r²SCAN gives Zr5Se4 (I4/m) an elastic constant C33 of 149.9 GPa, an elastic constant C44 of 53.26 GPa, a Poisson's ratio (Hill average) of 0.319, a longitudinal speed of sound in a polycrystal of 4.500 km/s, a transverse speed of sound in a polycrystal of 2.321 km/s and an elastic Debye temperature of 275.1 K. rVV10 predicts that Ag2IrI6 (R-3, no. 148) has an elastic constant C33 of 28.42 GPa, an elastic constant C44 of 6.77 GPa and a Poisson's ratio (Hill average) of 0.346. LDA gives TeAsCl (P3m1, no. 156) an elastic constant C33 of 43.56 GPa, an elastic constant C44 of 19.17 GPa and a Poisson's ratio (Hill average) of 0.251. r²SCAN predicts that Hf3TaBi2As2 (P3m1, no. 156) (on the lattice of Hf3ZrBi2As2) has an elastic constant C33 of 163.0 GPa, an elastic constant C44 of 86.52 GPa, a Poisson's ratio (Hill average) of 0.282, a longitudinal speed of sound in a polycrystal of 3.819 km/s, a transverse speed of sound in a polycrystal of 2.104 km/s and an elastic Debye temperature of 246.9 K. r²SCAN predicts that Hf2Co (I4/mcm, no. 140) has an elastic constant C33 of 237.8 GPa, an elastic constant C44 of 38.12 GPa and a Poisson's ratio (Hill average) of 0.382. r²SCAN predicts that RbCuC2 (P4/mmm) has an elastic constant C33 of 314.9 GPa, an elastic constant C44 of 1.73 GPa and a Poisson's ratio (Hill average) of 0.295. HSE06 gives Ti3Co4Pt (R-3m) an elastic constant C33 of 355.3 GPa, an elastic constant C44 of 72.03 GPa, a Poisson's ratio (Hill average) of 0.338, a longitudinal speed of sound in a polycrystal of 5.882 km/s, a transverse speed of sound in a polycrystal of 2.910 km/s and an elastic Debye temperature of 419.4 K. HISS predicts that Lu2SiSe (R-3m, no. 166) has an elastic constant C33 of 136.0 GPa, an elastic constant C44 of 61.14 GPa, a Poisson's ratio (Hill average) of 0.207, a longitudinal speed of sound in a polycrystal of 4.171 km/s, a transverse speed of sound in a polycrystal of 2.536 km/s and an elastic Debye temperature of 291.7 K. HSE06 gives Rb2SiH5F (I4mm, no. 107) an elastic constant C33 of 25.80 GPa, an elastic constant C44 of 8.76 GPa, a Poisson's ratio (Hill average) of 0.272, a longitudinal speed of sound in a polycrystal of 3.342 km/s, a transverse speed of sound in a polycrystal of 1.871 km/s and an elastic Debye temperature of 248.4 K. HSE06 predicts that Au3VSSe3 (R3m, no. 160) has an elastic constant C33 of 54.67 GPa, an elastic constant C44 of 18.10 GPa, a Poisson's ratio (Hill average) of 0.295, a longitudinal speed of sound in a polycrystal of 2.802 km/s, a transverse speed of sound in a polycrystal of 1.510 km/s and an elastic Debye temperature of 167.1 K. PBEsol predicts that NbW6Al (R-3m, no. 166) has an elastic constant C33 of 451.0 GPa, an elastic constant C44 of 96.71 GPa, a Poisson's ratio (Hill average) of 0.325, a longitudinal speed of sound in a polycrystal of 5.077 km/s, a transverse speed of sound in a polycrystal of 2.587 km/s and an elastic Debye temperature of 344.4 K. PBEsol gives RbLiWO4 (P63, no. 173) (on the lattice of RbLiCrO4) an elastic constant C33 of 79.37 GPa, an elastic constant C44 of 18.23 GPa, a Poisson's ratio (Hill average) of 0.396, a longitudinal speed of sound in a polycrystal of 3.429 km/s, a transverse speed of sound in a polycrystal of 1.426 km/s and an elastic Debye temperature of 189.5 K. HSE06 predicts that Hf2Co2Ag (P4/mbm, no. 127) has an elastic constant C33 of 291.0 GPa, an elastic constant C44 of 76.54 GPa, a Poisson's ratio (Hill average) of 0.292, a longitudinal speed of sound in a polycrystal of 4.531 km/s, a transverse speed of sound in a polycrystal of 2.455 km/s and an elastic Debye temperature of 324.4 K. HSE06 predicts that Ac2SeTeH2 (P-3m1, no. 164) (on the lattice of Ac2SeTeF2) has an elastic constant C33 of 91.33 GPa, an elastic constant C44 of 36.94 GPa, a Poisson's ratio (Hill average) of 0.203, a longitudinal speed of sound in a polycrystal of 3.669 km/s, a transverse speed of sound in a polycrystal of 2.239 km/s and an elastic Debye temperature of 253.0 K. r²SCAN predicts that Ca2PtNi3 (R-3m, no. 166) has an elastic constant C33 of 194.2 GPa, an elastic constant C44 of 50.80 GPa, a Poisson's ratio (Hill average) of 0.308, a longitudinal speed of sound in a polycrystal of 4.816 km/s, a transverse speed of sound in a polycrystal of 2.535 km/s and an elastic Debye temperature of 335.5 K. PBEsol+D3 gives K2GeCl6 (I4/m, no. 87) (remark: doubtful) an elastic constant C33 of 31.89 GPa, an elastic constant C44 of 14.68 GPa, a Poisson's ratio (Hill average) of 0.281, a longitudinal speed of sound in a polycrystal of 3.712 km/s, a transverse speed of sound in a polycrystal of 2.048 km/s and an elastic Debye temperature of 232.5 K. HSE06 predicts that Sc2CuAl3 (P3m1, no. 156) (on the lattice of Sc2CuGa3) has an elastic constant C33 of 133.1 GPa, an elastic constant C44 of 86.96 GPa, a Poisson's ratio (Hill average) of 0.208, a longitudinal speed of sound in a polycrystal of 7.255 km/s, a transverse speed of sound in a polycrystal of 4.407 km/s and an elastic Debye temperature of 559.4 K. r²SCAN predicts that Tl2MnF6 (P-3m1) has an elastic constant C33 of 39.14 GPa, an elastic constant C44 of 10.43 GPa, a largest spin moment on one atom of 2.576 μB, a Poisson's ratio (Hill average) of 0.355, a longitudinal speed of sound in a polycrystal of 2.620 km/s and a transverse speed of sound in a polycrystal of 1.241 km/s. BEEF-vdW gives BiAlCl6 (R-3, no. 148) an elastic constant C33 of 57.35 GPa, an elastic constant C44 of 26.49 GPa, a Poisson's ratio (Hill average) of 0.221, a longitudinal speed of sound in a polycrystal of 3.794 km/s, a transverse speed of sound in a polycrystal of 2.270 km/s and an elastic Debye temperature of 252.8 K. HSE06 gives CaLiGa3 (I-4m2) (on the lattice of CaZnGa3) an elastic constant C33 of 92.94 GPa, an elastic constant C44 of 31.45 GPa, a Poisson's ratio (Hill average) of 0.234, a longitudinal speed of sound in a polycrystal of 4.700 km/s, a transverse speed of sound in a polycrystal of 2.771 km/s and an elastic Debye temperature of 339.2 K. LDA predicts that Ca2AuO2Cl (R-3m, no. 166) has an elastic constant C33 of 127.4 GPa, an elastic constant C44 of 17.68 GPa, a Poisson's ratio (Hill average) of 0.356, a longitudinal speed of sound in a polycrystal of 4.435 km/s, a transverse speed of sound in a polycrystal of 2.096 km/s and an elastic Debye temperature of 269.6 K. PBEsol gives Ta6FeSb2 (P-62m, no. 189) an elastic constant C33 of 269.4 GPa, an elastic constant C44 of 74.30 GPa, a Poisson's ratio (Hill average) of 0.335, a longitudinal speed of sound in a polycrystal of 4.505 km/s, a transverse speed of sound in a polycrystal of 2.242 km/s and an elastic Debye temperature of 287.9 K. PBEsol gives Bi2O2Te (I4/mmm, no. 139) an elastic constant C33 of 103.6 GPa, an elastic constant C44 of 32.19 GPa, a Poisson's ratio (Hill average) of 0.295, a longitudinal speed of sound in a polycrystal of 3.687 km/s, a transverse speed of sound in a polycrystal of 1.988 km/s and an elastic Debye temperature of 243.9 K. PBEsol predicts that AgCu2AsSe4 (I-42m, no. 121) has an elastic constant C33 of 77.85 GPa, an elastic constant C44 of 26.81 GPa, a Poisson's ratio (Hill average) of 0.365, a longitudinal speed of sound in a polycrystal of 4.007 km/s, a transverse speed of sound in a polycrystal of 1.847 km/s and an elastic Debye temperature of 220.4 K. PBEsol predicts that SrNiGa6 (P4/mmm, no. 123) (on the lattice of CaNiGa6) has an elastic constant C33 of 145.3 GPa, an elastic constant C44 of 41.12 GPa, a Poisson's ratio (Hill average) of 0.285, a longitudinal speed of sound in a polycrystal of 4.661 km/s, a transverse speed of sound in a polycrystal of 2.557 km/s and an elastic Debye temperature of 327.5 K. optB88-vdW predicts that SrTlO6Br (P312) has an elastic constant C33 of 86.36 GPa, an elastic constant C44 of 30.64 GPa, a Poisson's ratio (Hill average) of 0.340, a longitudinal speed of sound in a polycrystal of 4.492 km/s, a transverse speed of sound in a polycrystal of 2.211 km/s and an elastic Debye temperature of 298.0 K. r²SCAN gives Sr4Se3 (R-3m, no. 166) an elastic constant C33 of 64.32 GPa, an elastic constant C44 of 16.24 GPa, a Poisson's ratio (Hill average) of 0.262, a longitudinal speed of sound in a polycrystal of 3.847 km/s, a transverse speed of sound in a polycrystal of 2.185 km/s and an elastic Debye temperature of 221.4 K. r²SCAN gives Sc4HfCd5 (P4/mmm) an elastic constant C33 of 95.60 GPa, an elastic constant C44 of 66.71 GPa, a Poisson's ratio (Hill average) of 0.303, a longitudinal speed of sound in a polycrystal of 4.233 km/s, a transverse speed of sound in a polycrystal of 2.251 km/s and an elastic Debye temperature of 268.8 K. PBEsol gives RbBeAs (P63/mmc, no. 194) (on the lattice of RbBeP) an elastic constant C33 of 95.14 GPa, an elastic constant C44 of 21.50 GPa, a Poisson's ratio (Hill average) of 0.246, a longitudinal speed of sound in a polycrystal of 4.952 km/s, a transverse speed of sound in a polycrystal of 2.873 km/s and an elastic Debye temperature of 339.4 K. PBEsol gives La2BiAs (P4/mmm, no. 123) an elastic constant C33 of 149.9 GPa, an elastic constant C44 of 21.37 GPa, a Poisson's ratio (Hill average) of 0.261, a longitudinal speed of sound in a polycrystal of 3.823 km/s, a transverse speed of sound in a polycrystal of 2.173 km/s and an elastic Debye temperature of 226.7 K. HSE06 predicts that ZnAl4As4Te (R3m, no. 160) (on the lattice of ZnAl4As4Se) has an elastic constant C33 of 152.2 GPa, an elastic constant C44 of 34.47 GPa, a Poisson's ratio (Hill average) of 0.294, a longitudinal speed of sound in a polycrystal of 5.595 km/s, a transverse speed of sound in a polycrystal of 3.023 km/s and an elastic Debye temperature of 353.3 K. r²SCAN gives KAcFeH6 (P3m1, no. 156) an elastic constant C33 of 44.45 GPa, an elastic constant C44 of 17.64 GPa, a Poisson's ratio (Hill average) of 0.227, a longitudinal speed of sound in a polycrystal of 3.719 km/s, a transverse speed of sound in a polycrystal of 2.210 km/s and an elastic Debye temperature of 324.1 K.